First-principles data

Task: estimate the r²SCANh result for KNaO (space group I-4).
Answer: calculated smallest direct band-gap energy Eg,dir 3.08 eV and ρ_calc 2.45 g/cc

Task: estimate the DFT-HSE06 result for TaCuLi2Se4 (space group P-42m, #111).
Answer: calculated smallest direct band-gap energy Eg,dir 3.18 eV

Task: estimate the DFT-HSE06 result for perovskite mercury titanate (space group R-3c, #167).
Answer: calculated smallest direct band-gap energy Eg,dir 2.79 eV

Q: What does DFT-HSE06 give for rubidium hexafluoroniobate (space group Fm-3m, #225)?
A: The calculated smallest direct band-gap energy Eg,dir is 7.90 eV, the ρ_calc is 2.28 g/cc and the E_compound − E_competing phases is -77 meV atom⁻¹.

Q: What does r²SCAN+rVV10 give for SnAg2Cl6 (space group P-31c, #163)?
A: The calculated smallest direct band-gap energy Eg,dir is 1.27 eV.

Task: estimate the DFT-HSE06 result for WTeSe (space group P6_3mc, #186).
Answer: calculated smallest direct band-gap energy Eg,dir 1.70 eV

Q: What does DFT-HSE06 give for AlLi3O3 (space group P-31m, #162)?
A: The calculated smallest direct band-gap energy Eg,dir is 6.34 eV.

Q: What does DFT-HSE06 give for LuBiB2O6 (space group P2_1, #4)?
A: The calculated smallest direct band-gap energy Eg,dir is 5.31 eV.

Task: estimate the DFT-HSE06 result for Zn3Fr2S4 (space group Ibam, #72).
Answer: calculated smallest direct band-gap energy Eg,dir 3.53 eV, ρ_calc 5.27 g/cc and E_compound − E_competing phases -30 meV atom⁻¹

Task: estimate the DFT-HSE06 result for Rb2MnCl4 (space group I4/mmm).
Answer: calculated smallest direct band-gap energy Eg,dir 5.60 eV

Task: estimate the DFT-HSE06 result for InY2NaSe4 (space group C2/m, #12).
Answer: calculated smallest direct band-gap energy Eg,dir 1.93 eV

Task: estimate the r²SCAN+rVV10 result for BeSbF5 (space group P2_1, #4).
Answer: calculated smallest direct band-gap energy Eg,dir 5.76 eV

Q: What does r²SCAN+U give for CrK2Br4F (space group P4/mmm, #123)?
A: The calculated smallest direct band-gap energy Eg,dir is 2.34 eV.

Task: estimate the DFT-HSE06 result for PtLiCsSe3 (space group P2_1/m, #11).
Answer: calculated smallest direct band-gap energy Eg,dir 1.53 eV

Q: What does r²SCANh give for Cd4MgO5 (space group I-4, #82)?
A: The calculated smallest direct band-gap energy Eg,dir is 1.40 eV, the ρ_calc is 6.07 g/cc and the E_compound − E_competing phases is 103 meV atom⁻¹.

Q: What does r²SCAN+U give for CoNi2O4 (space group Pmma, #51)?
A: The calculated smallest direct band-gap energy Eg,dir is 0.64 eV.